First-principles data

| Compound | Space group | Functional | Result |
|---|---|---|---|
| K3LiPu2Se6 | C2/m | r2SCAN+rVV10 | μ_Pu 4.24 μB |
| CuMnRhSe4 | Imma | DFT (r2SCAN) | saturation magnetization 0.26 T; spin polarization P at the Fermi energy 74 % |
| La4SnBi2Se | P2/m | r2SCAN+rVV10 | stiffness matrix element C44 45.5 GPa; stiffness matrix element C55 45.7 GPa; stiffness matrix element C66 33.1 GPa; stiffness matrix element C15 -20.0 GPa; stiffness matrix element C25 18.4 GPa; stiffness matrix element C35 -1.2 GPa |
| MnFe6Ge | P-6m2 | DFT (r2SCAN) | log-log slope of magnetic moment versus volume 0.86; B 137 GPa |